Within rev-vdW-DF2, the band of the O-H stretch of hydrogen-bonded OH bonded to two Ga (the 4th highest in wavenumber of 4 such; 2 modes per cell) on OH-covered β-Ga2O3(010) with 5.8 terminal OH nm⁻² and 5.8 bridging OH nm⁻² (cell covering 1.4 square nanometres) (remark: not checked against measurements) is found to have an out-of-plane IR intensity per cell of 210 km/mol.
Within r²SCAN+rVV10, tetragonal (P42/nmc) Hf0.5Zr0.5O2 with Sc on 6.25% of the cation sites and compensating vacancies on 1.56% of the O sites (clamped to the polar phase's (111) plane at +3% biaxial strain, in its own lowest orientation, one quasi-random Hf15Zr15Sc2O63 cell) (remark: not checked against measurements; the tetragonal cell is distorted, and is tetragonal only on average) is found to have a short lattice constant of the pseudocubic cell of 5.095 Å, a middle pseudocubic lattice parameter of 5.134 Å and a max(apc, bpc, cpc) of 5.231 Å.
O vacancy with 2 added H atoms near the amorphous Al2O3/amorphous InGa3Zn2O8 interface (distance from interface 1 into the amorphous InGa3Zn2O8: 1.1 Å) was studied in HSE06 (remark: one site in one model; this method missed its lab check), where its isotropic part of the 69Ga hyperfine tensor at the atom with the largest spin, charge state +1 equals 976.2 MHz.
the gas-phase dissociative ionization e⁻ + Cu(OH)(Me-amd) → Cu(OH) + Me-amd⁺ (rearranged) + 2 e⁻ (Me-amd: N,N'-dimethylacetamidinato) was studied in B2GP-PLYP-D3(BJ)//ωB97X-D3(BJ) (remark: not checked against measurements), where its thermodynamic threshold energy at 0 K equals 10.33 eV.
Within B3LYP-D4/C-PCM, the intermediate in the aqueous cleavage of the Si-O bond of Si(CH3)2(CH2OC(O)(C(CH3)(=CH2)))-OCH2CH3 by acid hydrolysis with H3O⁺ (3 further explicit waters, etchant at 1 mol/L, associative path; at this point: adduct) is found to have an internuclear distance of the scissile Si–O bond to the leaving group of 1.892 Å.
dissociation of I from adsorbed SiI2OC(CH3)(CHC(CH3)(O)), leaving SiIOC(CH3)(CHC(CH3)(O))* with I* also adsorbed, on the Ni/Si-terminated (111) facet of NiSi was studied in r²SCAN+rVV10//rev-vdW-DF2 (remark: the same calculation in rev-vdW-DF2 missed its lab check; no saddle was found on the path), where its peak energy of the proposed reaction pathway with respect to the adsorbed reactant equals 0.33 eV.
gaseous MoCl4(NEtMe) (name: tetrachloro(ethylmethylamido)molybdenum) was studied in ωB97M-V without VV10//ωB97X-D3(BJ), where its μ equals 6.32 D.
Ca_Si in Si (off-site Ca, q = +1, total spin moment 1 μB) was studied in r2SCAN (remark: rough, as its spin state depends on the k-points; its structure depends on the supercell's size), where its Ca off-site displacement Δr equals 0.89 Å.
An O atom (bonded to 2 Si at 1.62 to 1.64 Å with an angle of 144°; 3.5 Å from the defect's centre; 2.8 Å into the Si from the interface) at a regular Si-Si bond with added H (charge 0; spin moment 1 μB; 1.8 Å into the Si from the interface) in a stack of model structure 2 for the SiO2-on-Si(001) system was studied in HSE06 ΔSCF (remark: atoms' shifts narrowly missed their lab check; one small model of the interface; the mean of any spin-split line; atoms move off their sites; the passivant doesn't stay bonded at the defect; the named bond stays whole, and another breaks; includes this model's interface dipole), where its O 1s chemical shift from the average binding energy in the bulk-like region of the amorphous SiO2 in the absence of the defect equals -1.61 eV.
ZB AlN containing 16.7% magnesium and 16.7% hafnium (cation basis) (σ = 0, single SQS configuration, Al32Mg8Hf8N48) was studied in HSE06 on r²SCAN+rVV10 geometries (remark: this method missed its lab check), where its calculated E_gap (counting any defect levels) equals 3.25 eV.
Within LAK on r²SCAN geometries, an In atom (bonded to 5 O; to 6 O without the defect; 3.28 Å from the defect) at an O vacancy (charge +2; the missing O was bonded to 2 In and 2 Zn; nearest metals Zn at 1.7 Å, In at 2.6 Å, Ga at 3.0 Å, Zn at 3.1 Å and Zn at 3.2 Å) in amorphous 1:1:2 indium-gallium-zinc oxide (remark: such values missed their lab check, which had only other elements; a learned potential made the glass; includes a lasting rearrangement of the glass) is found to have a C_Q (e²qQ/h) of ¹¹⁵In of 190 MHz.
the reaction CH2CHCH2* → CH2CHCH* + H* on Si-terminated CoSi2(111) was studied in RPBE//rev-vdW-DF2 (remark: the barrier may be too low, as DFT didn't follow the whole path), where its forward activation barrier from the adsorbed reactant equals 0.72 eV.